diamond cubic elemental silicon, Bi–C defect pair (Bi_{Si}–C_{Si}) by r2SCAN meta-GGA => pair binding energy for (Bi_{Si}–C_{Si}) (q = +1) from Bi_{Si} (q = +1) + C_{Si} (q = 0) (> 0 is attractive) 0.04 eV